| formula | space group | case | functional | WF [eV] |
|---|---|---|---|---|
| cubic Laves phase lanthanum dialuminide | Fd-3m | (110) surface, Al termination above LaAl | r2SCAN | 4.17 |
| hexagonal In2Bi | P63/mmc | (10-10) surface, InBi termination above InBi | r²SCAN+rVV10 | 4.06 |
| tetragonal palladium monoselenide | P42/m | (100) surface, half a plane of Pd termination above 2 Se | r2SCAN | 5.31 |
| hexagonal SmAuGe | P63mc | (0001) surface, Sm termination above Ge | r2SCAN | 3.44 |
| L21 Rh2MnSn | - | (111) surface, Rh termination above Sn | r2SCAN | 4.32 |
| Mg3W2Al18 | Fd-3m | (110) surface, ending in half a plane of Al over half a plane of MgW, 2 Al, 2 Al, half a plane of Al and Mg2WAl4 | r2SCAN | 4.27 |
| hexagonal NbCrSi | P-62m | (0001) surface, Cr3Si2 termination above Nb3Si | r2SCAN | 4.39 |
| tetragonal CePd2As2 | I4/mmm | (101) surface, Pd termination above As | r2SCAN | 4.73 |
| cubic AlCr4Se8 | F-43m | (100) surface, 2 Se termination above Cr2Se2 | r2SCAN | 5.56 |
| La2NiRhZn4 | Amm2 | (100) surface, ending in half a plane of Zn over Zn and LaRh | r2SCAN | 3.89 |
| tetragonal Sc3Ir4Zn | P4/mmm | (110) surface, Sc3Ir4Zn termination above Sc3Ir4Zn | r2SCAN | 4.35 |
| orthorhombic V4C3 | Cmmm | (110) surface, 2 V termination above 2 C | r2SCAN | 4.69 |
| tetragonal LaAl4 | I4/mmm | (101) surface, half a plane of La termination above Al | r2SCAN | 3.21 |
| C40 WAl2 | - | (0001) surface, WAl2 termination above WAl2 | r2SCAN | 4.42 |
| hexagonal Sc3As2Te | P63/mmc | (0001) surface, half a plane of Te termination above Sc | r2SCAN | 4.57 |
| TmFe2Si2 | I4/mmm | (101) surface, ending in Tm over Fe | r2SCAN | 2.67 |